With N12, we obtain for B(i) (q = 0) in monoclinic Rh4Sn3Sb (Pm, monoclinic) (32 atoms per supercell) a density of states within about 0.4 eV of the Fermi level of 0.363 states/eV per atom.
Calculations on CoAl5 (P3m1) with GGA-PBEsol yield a density of states within about 0.4 eV of the Fermi level of 0.494 states/eV per atom, a spin polarisation near the Fermi level of -10.60 % and a largest spin moment on one atom of 0.520 μB.
Calculations on tetragonal MnFe4Pt2Ni3 (P4mm, tetragonal) with GGA-PBEsol yield a density of states within about 0.4 eV of the Fermi level of 0.895 states/eV per atom, a spin polarisation near the Fermi level of -31.40 % and a largest spin moment on one atom of 3.265 μB.
Calculations on a neutral Ta vacancy in ScTaRuIr (F-43m) (32-atom cell) with r²SCAN yield a density of states within about 0.4 eV of the Fermi level of 0.620 states/eV per atom.
With N12, we obtain for Ni6AuAg3Sn2 (P3m1) (remark: doubtful) a density of states within about 0.4 eV of the Fermi level of 0.814 states/eV per atom.
Calculations on monoclinic Ta4Nb3VC8 (P2/m, monoclinic) with r²SCAN+SOC yield a density of states within about 0.4 eV of the Fermi level of 0.360 states/eV per atom.
With r²SCAN+rVV10, we obtain for Fe substituting for Al in V3Al (Pm-3n) (1 in 8) a density of states within about 0.4 eV of the Fermi level of 1.139 states/eV per atom, a spin polarisation near the Fermi level of -11.92 %, a net spin moment of the cell of 9.723 μB and a largest spin moment on one atom of 1.940 μB.
Calculations on Ta4RhSn (I422) with r²SCAN yield a density of states within about 0.4 eV of the Fermi level of 0.795 states/eV per atom.
Calculations on a vanadium-for-Mo substitution in hexagonal MoAl5 (P6322, hexagonal) (1 in every 6 substituted) with HISS yield a density of states within about 0.4 eV of the Fermi level of 0.139 states/eV per atom.
Calculations on cubic Ba2ScPbO6 (Fm-3m, cubic) with HSE (remark: doubtful: the average over energy may be far from the value at the Fermi level itself, and can even change the other way) yield a density of states within about 0.4 eV of the Fermi level of 0.659 states/eV per atom.
With r²SCAN+SOC, we obtain for Rh(Ti) (q = 0) in hexagonal Ti3Rh2In3 (P-62m, hexagonal) (24 atoms per supercell) a density of states within about 0.4 eV of the Fermi level of 0.647 states/eV per atom.
With PBEsol+D3(BJ), we obtain for As(Al) (q = 0) (next to 6 As) in rhombohedral Al2PAs (R-3m, rhombohedral) (32 atoms per supercell) a density of states within about 0.4 eV of the Fermi level of 0.316 states/eV per atom.
With MS1, we obtain for Re(W) in tetragonal Ti3WAl2 (P4/mmm, tetragonal) (1 in every 4 substituted) a density of states within about 0.4 eV of the Fermi level of 0.643 states/eV per atom.
Calculations on tetragonal Mg2Au2Ag (P4/mbm, tetragonal) with r²SCAN (remark: doubtful) yield a density of states within about 0.4 eV of the Fermi level of 0.272 states/eV per atom.
Calculations on tetragonal Ti3Pd5 (P4/mmm, tetragonal) with HISS yield a density of states within about 0.4 eV of the Fermi level of 0.446 states/eV per atom.
Calculations on V(Nb) (q = 0) (site 1 of 5) in orthorhombic Nb12PtSn3 (Pmmm, orthorhombic) (32 atoms per supercell) with GGA-PBEsol yield a density of states within about 0.4 eV of the Fermi level of 0.957 states/eV per atom.
Calculations on Pb substituting for Sb in CoZnSb (F-43m) (1 in 8) with DFT-LDA yield a density of states within about 0.4 eV of the Fermi level of 0.757 states/eV per atom.
Calculations on V(Hf) (q = 0) in tetragonal Y2HfRh2 (P4/mbm, tetragonal) (30 atoms per supercell) with MS2 yield a density of states within about 0.4 eV of the Fermi level of 0.724 states/eV per atom.
Calculations on Ti2PdSi2 (P4/mbm) with WC yield a density of states within about 0.4 eV of the Fermi level of 0.594 states/eV per atom.
Calculations on O(N) (next to 6 Ta) in trigonal Ta2Nb4C3N3 (P-3m1, trigonal) (1 in every 12 substituted) with GGA-PBEsol yield a density of states within about 0.4 eV of the Fermi level of 0.343 states/eV per atom.
With GGA-PBEsol, we obtain for S(B) in hexagonal YIr3B2 (P6/mmm, hexagonal) (1 in every 12 substituted) a density of states within about 0.4 eV of the Fermi level of 0.339 states/eV per atom.
Calculations on v(Ni) (q = 0) (site 4 of 7) in triclinic V2Ni13 (P-1, triclinic) (30 atoms per supercell) with DFT-LDA yield a density of states within about 0.4 eV of the Fermi level of 1.279 states/eV per atom.
Calculations on Zr(Te) (q = 0) (site 4 of 7) in trigonal HfZr3STe7 (P3m1, trigonal) (48 atoms per supercell) with rVV10 yield a density of states within about 0.4 eV of the Fermi level of 0.436 states/eV per atom.
With r²SCAN, we obtain for TiHf5NbC7 (Cm) a density of states within about 0.4 eV of the Fermi level of 0.183 states/eV per atom.
With GGA-PBEsol, we obtain for Ge(i) (q = 0) in tetragonal Ba5Ge2Bi (I4/mcm, tetragonal) (32 atoms per supercell) a density of states within about 0.4 eV of the Fermi level of 0.543 states/eV per atom.
With HISS, we obtain for monoclinic ZrSi2 (P21/m, monoclinic) a density of states within about 0.4 eV of the Fermi level of 0.223 states/eV per atom.
Calculations on rhombohedral Y2Ir3Zn (R-3m, rhombohedral) with SCAN yield a density of states within about 0.4 eV of the Fermi level of 0.718 states/eV per atom.
Calculations on Sb(Co) in trigonal Co2AlSi2 (P-3m1, trigonal) (1 in every 12 substituted) with HSE yield a density of states within about 0.4 eV of the Fermi level of 0.175 states/eV per atom.
With DFT-LDA, we obtain for Pt(Au) (site 3 of 4) in tetragonal PdAu9Ag2 (P4/mmm, tetragonal) (1 in every 36 substituted) a density of states within about 0.4 eV of the Fermi level of 0.301 states/eV per atom.
Calculations on C15 LaFe2 (Fd-3m) with optPBE-vdW yield a density of states within about 0.4 eV of the Fermi level of 1.149 states/eV per atom, a spin polarisation near the Fermi level of -52.28 % and a largest spin moment on one atom of 2.165 μB.
Calculations on V(Au) (q = 0) (next to 3 Ge) in monoclinic Ba4Au5Ge3 (Cm, monoclinic) (36 atoms per supercell) with r²SCAN yield a density of states within about 0.4 eV of the Fermi level of 0.386 states/eV per atom.
With GGA-PBEsol, we obtain for Cu(Co) in tetragonal FeCo2Pt5Ni2 (P4/mmm, tetragonal) (with 10% copper) a density of states within about 0.4 eV of the Fermi level of 1.207 states/eV per atom, a spin polarisation near the Fermi level of -40.48 %, a net spin moment of the cell of 46.81 μB and a largest spin moment on one atom of 2.893 μB.